Simulation summary

compound, space group, method, magnetic polarization J [T], degree of spin polarisation at the Fermi energy [%]
monoclinic Fe2Pt intermetallic, C2/m, DFT (r2SCAN), 1.86, -58